Computed values

Q: What does PBE give for TiHf₂N₃ (110) (space group I4/mmm) (8.9 Å thick layer)?
A: The average nearest-neighbor distance is 2.142 Å, the film thickness (nucleus to nucleus) is 6.787 Å and the separation of the closest pair of atoms is 2.079 Å.

Q: What does PBEsol give for the (010) surface of Pd3P (space group Pnma) (7.4 Å film)?
A: The average nearest-neighbor distance is 2.283 Å, the film thickness (nucleus to nucleus) is 5.990 Å and the separation of the closest pair of atoms is 2.269 Å.

Task: estimate the r²SCAN result for the (11-20) surface of Si3C (space group P3m1) (6.7 Å film).
Answer: average nearest-neighbor distance 1.966 Å, film thickness (nucleus to nucleus) 6.425 Å and separation of the closest pair of atoms 1.812 Å

Q: What does PBE give for WVGe₂Si₂ (010) (space group Cmmm) (12.0 Å thick layer)?
A: The average nearest-neighbor distance is 2.578 Å, the film thickness (nucleus to nucleus) is 11.21 Å and the separation of the closest pair of atoms is 2.407 Å.

Task: estimate the PBEsol result for AgLiCl₂ (110) (space group P4/mmm) (10.7 Å thick layer).
Answer: average nearest-neighbor distance 2.583 Å, film thickness (nucleus to nucleus) 8.454 Å and separation of the closest pair of atoms 2.447 Å

Q: What does PBEsol give for HfSiO₄ (110) (space group F4̄3m) (5.8 Å thick layer)?
A: The average nearest-neighbor distance is 1.671 Å, the film thickness (nucleus to nucleus) is 4.825 Å and the separation of the closest pair of atoms is 1.543 Å.

Task: estimate the r²SCAN result for the (010) surface of GaAlSb2 (space group Pmc21) (15.0 Å film).
Answer: average nearest-neighbor distance 2.646 Å, film thickness (nucleus to nucleus) 13.10 Å and separation of the closest pair of atoms 2.592 Å

Task: estimate the PBE result for ordered Zr₀.₅Ti₀.₅N (110) (space group P4/mmm) (6.7 Å thick layer).
Answer: average nearest-neighbor distance 2.152 Å, film thickness (nucleus to nucleus) 4.638 Å and separation of the closest pair of atoms 2.010 Å

Q: What does PBE give for Pb₆S₅Se (100) (space group C2/m) (12.8 Å thick layer)?
A: The average nearest-neighbor distance is 2.786 Å, the film thickness (nucleus to nucleus) is 10.90 Å and the separation of the closest pair of atoms is 2.750 Å.

Q: What does PBE give for La₄N₂S₃ (100) (space group Pnnm) (6.8 Å thick layer)?
A: The average nearest-neighbor distance is 2.517 Å, the film thickness (nucleus to nucleus) is 8.610 Å and the separation of the closest pair of atoms is 2.280 Å.

Task: estimate the PBEsol result for Cs₂O (001) (space group Pnnm) (10.5 Å thick layer).
Answer: average nearest-neighbor distance 2.772 Å, film thickness (nucleus to nucleus) 8.747 Å and separation of the closest pair of atoms 2.682 Å

Task: estimate the PBEsol result for CuCoTe₄ (001) (space group P2₁/c) (9.5 Å thick layer).
Answer: average nearest-neighbor distance 2.513 Å, film thickness (nucleus to nucleus) 8.095 Å and separation of the closest pair of atoms 2.452 Å

Task: estimate the PBE result for FeB-type NiY (010) (6.2 Å thick layer).
Answer: average nearest-neighbor distance 2.622 Å, film thickness (nucleus to nucleus) 3.978 Å and separation of the closest pair of atoms 2.446 Å

Task: estimate the r²SCAN result for the (11-20) surface of TaNbC2 (space group R-3m) (6.3 Å film).
Answer: average nearest-neighbor distance 2.111 Å, film thickness (nucleus to nucleus) 4.713 Å and separation of the closest pair of atoms 2.066 Å

Task: estimate the PBE result for the (100) surface of RuCuAl4 (space group I422) (6.0 Å film).
Answer: average nearest-neighbor distance 2.514 Å, film thickness (nucleus to nucleus) 4.740 Å and separation of the closest pair of atoms 2.496 Å

Q: What does PBE give for Sn₂Si₃CGe₄ (010) (space group Imm2) (4.0 Å thick layer)?
A: The average nearest-neighbor distance is 2.441 Å, the film thickness (nucleus to nucleus) is 2.787 Å and the separation of the closest pair of atoms is 2.070 Å.